crystal; symmetry; theory; result
HfZr2Ni2Pd2As4; Pm; r2SCAN; "Bader partial charge averaged over Hf sites 1.77 e; Bader partial charge averaged over Zr sites 1.61 e; Bader partial charge averaged over Ni sites -0.17 e; Bader partial charge averaged over Pd sites -0.46 e; Bader partial charge averaged over As sites -0.93 e"
YSc2Sb; Cmcm; r2SCAN+rVV10; "Bader partial charge averaged over Y sites 1.48 e; Bader partial charge averaged over Sb sites -2.27 e"